First-principles data

GeSbTe₃ in R3̄, carriers: both by HSE06 with spin-orbit coupling where it matters, over all directions → electron band mass 0.13 m0
copper iron indium selenide (CuFe₂InSe₄) in I4̄2m by HSE06 hybrid DFT → calculated lowest direct bandgap 2.08 eV
CoSbSe in P2₁3 by r²SCAN+rVV10 → mass density 8.06 g/cc, energy relative to competing phases 20 meV atom⁻¹, cohesive energy 3.80 eV per atom [measured: CoSbSe (marcasite type, Pnnm): density 7.68 g/cm³ (298 K, X-ray density)]
lithium copper vanadium telluride (Li₂Cu₇V₃Te₁₂) in Cmm2 by r²SCANh → calculated energy gap 0.80 eV